Computed values

a free-standing (101) film of 6 cation layers cut from tetragonal (P42/nmc) ZrO2, indexed on a 3.6 × 3.6 × 5.2 Å cell, bare, doped with 2 Sc for Zr and 1 O vacancy per 45 Å² cell, dopants in the second cation layer / one-shot HSE06 on r2SCAN+rVV10 orbitals and geometries (remark: the same calculation in r2SCAN+rVV10 missed its lab check; the doped film is only metastable; the doped film is only metastable with the dopants in the middle; includes a rearrangement of a face with the dopants in the middle) / scandium segregation energy relative to the mid-slab position, negative values favorable -0.471 eV per Sc
A-La₂O₃, Va(O)–Si(La) pair, q = +3, O sites with O–La = 2.73 Å (×6) and O–La = 2.37–2.45 Å (×4), respectively / r2SCAN meta-GGA / net atomic charge from Bader analysis for one O atom 4.7 Å from the center of the defect -1.54 e / net atomic charge from Bader analysis for one La atom 4.8 Å from the center of the defect 2.08 e / net atomic charge from Bader analysis for one O atom 5.0 Å from the center of the defect -1.37 e / net atomic charge from Bader analysis for one O atom 5.1 Å from the center of the defect -1.36 e / net atomic charge from Bader analysis for one La atom 5.4 Å from the center of the defect 2.11 e